Calculations on LaPdAgSi2 (space group I-4m2) with DFT (r2SCAN) yield an electrons per atom (filled shells, La 5d) of 2.2, a band centre from the Fermi level (filled shells, La 5d) of -2.56 eV, an electrons per atom (filled shells, La 4f) of 0.2, a band centre from the Fermi level (filled shells, La 4f) of -2.04 eV, an electrons per atom (filled shells, Pd 4d) of 9.3 and a band centre from the Fermi level (filled shells, Pd 4d) of -3.35 eV.
With r2SCAN+rVV10, we obtain for C3H14FInN2O6P2 (space group P-1) a bulk modulus of 31 GPa.
With DFT (r2SCAN), we obtain for W2CeSi2C (space group P4/mmm) a mean Bader basin volume (Ce) of 19.1 Å³, a mean Bader basin volume (W) of 15.5 Å³, a mean Bader basin volume (Si) of 17.4 Å³ and a mean Bader basin volume (C) of 10.6 Å³.
With DFT (r2SCAN), we obtain for RhNi4Zr (space group F-43m) an electrons per atom (filled shells, Zr 4d) of 3.1, a band centre from the Fermi level (filled shells, Zr 4d) of -2.69 eV, an electrons per atom (filled shells, Ni 3d) of 8.8, a band centre from the Fermi level (filled shells, Ni 3d) of -2.04 eV, an electrons per atom (filled shells, Rh 4d) of 8.4 and a band centre from the Fermi level (filled shells, Rh 4d) of -2.36 eV.